{"formula": "Mn2RhIr6", "sg": "C2/m, monoclinic", "xc": "r2SCAN meta-GGA", "mean net atomic charge of Mn from Bader analysis [e]": 0.94, "mean net atomic charge of Rh from Bader analysis [e]": -0.14, "mean net atomic charge of Ir from Bader analysis [e]": -0.29}
{"formula": "C9H12BrNO3S", "sg": "P-1, triclinic", "xc": "r2SCAN+rVV10", "energy separation between the two highest valence bands [eV]": 0.00}
{"formula": "Y4AgZn3", "sg": "R-3m, rhombohedral", "xc": "r2SCAN meta-GGA", "density of states at the Fermi level [per eV per atom]": 0.76}
{"formula": "Hf2TiNbN", "sg": "P4/mmm, tetragonal", "xc": "r2SCAN meta-GGA", "absorptive part of the interband relative permittivity at 0.5 eV": 47, "absorptive part of the interband relative permittivity at 0.75 eV": 48, "absorptive part of the interband relative permittivity at 1 eV": 37, "absorptive part of the interband relative permittivity at 1.25 eV": 30, "absorptive part of the interband relative permittivity at 1.5 eV": 26, "absorptive part of the interband relative permittivity at 2 eV": 20}
{"formula": "Nb2V2W3", "sg": "C2/m, monoclinic", "xc": "r2SCAN meta-GGA", "density of states at the Fermi level [per eV per atom]": 0.77}
{"formula": "tetragonal WSi2", "sg": "I4/mmm", "xc": "r2SCAN meta-GGA", "intraband plasma frequency [eV]": 2.73, "v_F,rms [×10⁵ m/s]": 7.77, "product of resistivity and mean free path [×10⁻¹⁶ Ω m²]": 51.5, "minimum plasma frequency [eV]": 2.62, "highest plasma frequency ω_p in any direction [eV]": 2.96, "resistivity × MFP along the best axis [×10⁻¹⁶ Ω m²]": 45.3, "experiment": "plasma energy 1.7 eV (in the basal plane, optical)"}
{"formula": "Au5Zn2", "sg": "Ibam, orthorhombic", "xc": "r2SCAN meta-GGA", "volume per atom [Å³/atom]": 16.8}
{"formula": "EuBiVO5", "sg": "P-1, triclinic", "xc": "HSE06 hybrid DFT", "calculated energy band gap [eV]": 0.89}